Task: estimate the PBE0 result for Ga4Al4P3As5 [Cm].
Answer: calculated band gap 2.66 eV

Q: What does rSCAN give for Ti3Rh intermetallic [Fm-3m] (remark: not the ground state)?
A: The calculated band gap is 0.00 eV.

Q: What does HSEsol give for scandium carbide (Sc2C) [P63mc]?
A: The calculated band gap is 0.00 eV.

Task: estimate the GW (G0W0 from HSE06) result for SrLa2S2F4 [I4/mmm] (-0.5% isotropic strain within the (001) plane).
Answer: calculated band gap 3.59 eV

Task: estimate the HSE03+SOC result for tantalum cobalt silicide (Ta4CoSi) [I422].
Answer: calculated band gap 0.00 eV

Q: What does LDA give for Hf2Zr2S3Se5 [P3m1] (+3% isotropic strain within the (0001) plane)?
A: The calculated band gap is 0.56 eV.

Q: What does HSE12 give for Mg2PbSiSb4 [I-4] (+1.6% isotropic strain within the (001) plane)?
A: The calculated band gap is 0.81 eV.

Q: What does HSE give for CsKSe [P42/mmc]?
A: The calculated band gap is 2.39 eV.